Simulation summary

When La3Cu4Au2 in C2/m is calculated with DFT-r2SCAN, the N_5d(EF) of La in states/(eV·La atom) is 1.01, the N_4f(EF) of La in states/(eV·La atom) is 0.12, the N_3d(EF) of Cu in states/(eV·Cu atom) is 0.067 and the N_5d(EF) of Au in states/(eV·Au atom) is 0.056. When V6FeSi in Pm-3 is calculated with DFT-r2SCAN, the N_3d(EF) of V in states/(eV·V atom) is 0.92, the N_3d(EF) of Fe in states/(eV·Fe atom) is 0.45 and the N_3p(EF) of Si in states/(eV·Si atom) is 0.13. When Ca2Pd5SnGe2 in P4/mbm is calculated with DFT-r2SCAN, the N_3d(EF) of Ca in states/(eV·Ca atom) is 0.24, the N_4d(EF) of Pd in states/(eV·Pd atom) is 0.20, the N_5s(EF) of Sn in states/(eV·Sn atom) is 0.13, the N_5p(EF) of Sn in states/(eV·Sn atom) is 0.28, the N_4s(EF) of Ge in states/(eV·Ge atom) is 0.091 and the N_4p(EF) of Ge in states/(eV·Ge atom) is 0.43. When Sr2Ni4InSb3 in P-4m2 is calculated with DFT-r2SCAN, the N_4d(EF) of Sr in states/(eV·Sr atom) is 0.44, the N_3d(EF) of Ni in states/(eV·Ni atom) is 0.67, the N_5s(EF) of In in states/(eV·In atom) is 0.061, the N_5p(EF) of In in states/(eV·In atom) is 0.44, the N_5s(EF) of Sb in states/(eV·Sb atom) is 0.029 and the N_5p(EF) of Sb in states/(eV·Sb atom) is 0.41. When YPt2Al5 in Immm is calculated with DFT-r2SCAN, the N_4d(EF) of Y in states/(eV·Y atom) is 0.42, the N_5d(EF) of Pt in states/(eV·Pt atom) is 0.15 and the N_3p(EF) of Al in states/(eV·Al atom) is 0.20. When SrRh3Al2 in P6/mmm is calculated with DFT-r2SCAN, the N_4d(EF) of Sr in states/(eV·Sr atom) is 0.22, the N_4d(EF) of Rh in states/(eV·Rh atom) is 0.46 and the N_3p(EF) of Al in states/(eV·Al atom) is 0.29. When Y2Ta4In3C3 in C2/c is calculated with DFT-r2SCAN, the N_4d(EF) of Y in states/(eV·Y atom) is 0.55, the N_5d(EF) of Ta in states/(eV·Ta atom) is 0.63, the N_5s(EF) of In in states/(eV·In atom) is 0.043, the N_5p(EF) of In in states/(eV·In atom) is 0.17 and the N_2p(EF) of C in states/(eV·C atom) is 0.072. When Hf3IrAl3Ge2 in P-62m is calculated with DFT-r2SCAN, the N_5d(EF) of Hf in states/(eV·Hf atom) is 1.08, the N_5d(EF) of Ir in states/(eV·Ir atom) is 0.47, the N_3p(EF) of Al in states/(eV·Al atom) is 0.21, the N_4s(EF) of Ge in states/(eV·Ge atom) is 0.014 and the N_4p(EF) of Ge in states/(eV·Ge atom) is 0.11. When TaSb3S8 in R-3m is calculated with r2SCAN+rVV10, the N_5d(EF) of Ta in states/(eV·Ta atom) is 0.80, the N_5s(EF) of Sb in states/(eV·Sb atom) is 0.30, the N_5p(EF) of Sb in states/(eV·Sb atom) is 0.046 and the N_3p(EF) of S in states/(eV·S atom) is 0.31. When SrPd3Au9 in C2/m is calculated with DFT-r2SCAN, the N_4d(EF) of Sr in states/(eV·Sr atom) is 0.21, the N_4d(EF) of Pd in states/(eV·Pd atom) is 0.32 and the N_5d(EF) of Au in states/(eV·Au atom) is 0.095. We ran DFT-r2SCAN on Sc3GaAl3 in Imm2 and found that its N_3d(EF) of Sc in states/(eV·Sc atom) is 0.79, its N_4s(EF) of Ga in states/(eV·Ga atom) is 0.022, its N_4p(EF) of Ga in states/(eV·Ga atom) is 0.19 and its N_3p(EF) of Al in states/(eV·Al atom) is 0.20. We ran DFT-r2SCAN on Ti2Nb in Pmmn and found that its N_3d(EF) of Ti in states/(eV·Ti atom) is 0.83 and its N_4d(EF) of Nb in states/(eV·Nb atom) is 0.76. We ran DFT-r2SCAN on HfZr2IrAu2Al3 in Amm2 and found that its N_5d(EF) of Hf in states/(eV·Hf atom) is 0.73, its N_4d(EF) of Zr in states/(eV·Zr atom) is 0.77, its N_5d(EF) of Ir in states/(eV·Ir atom) is 0.28, its N_5d(EF) of Au in states/(eV·Au atom) is 0.12 and its N_3p(EF) of Al in states/(eV·Al atom) is 0.25. We ran DFT-r2SCAN on Ca3Pt5Zn6 in Pmmn and found that its N_3d(EF) of Ca in states/(eV·Ca atom) is 0.32, its N_5d(EF) of Pt in states/(eV·Pt atom) is 0.20 and its N_3d(EF) of Zn in states/(eV·Zn atom) is 0.008. We ran DFT-r2SCAN on YMnSi2 in Cmcm and found that its N_4d(EF) of Y in states/(eV·Y atom) is 0.33, its N_3d(EF) of Mn in states/(eV·Mn atom) is 0.43 and its N_3p(EF) of Si in states/(eV·Si atom) is 0.10. We ran DFT-r2SCAN on La2Co3Si5 in Ibam and found that its N_5d(EF) of La in states/(eV·La atom) is 0.47, its N_4f(EF) of La in states/(eV·La atom) is 0.078, its N_3d(EF) of Co in states/(eV·Co atom) is 0.81 and its N_3p(EF) of Si in states/(eV·Si atom) is 0.25.